The band of the torsion of OH bonded to Hf (one mode per cell) at the reacting site after the step O-Hf(OMe)3* + H2O → O-Hf(OH)(OMe)2* + MeOH (earlier: Hf(OMe)4 monomer binds at O-H and loses OMe as MeOH) on OH-terminated α-cristobalite SiO2(101) with 4.9 single Si-OH groups per nm² (supercell cross-section 1.6 nm²) was studied in PBEsol (remark: not checked against measurements; the product may have lower forms; less sure, as it couples to atoms that were held; rough, from few k-points), where its IR band intensity per simulation cell (sum over both field directions parallel to the surface) equals 31 km/mol.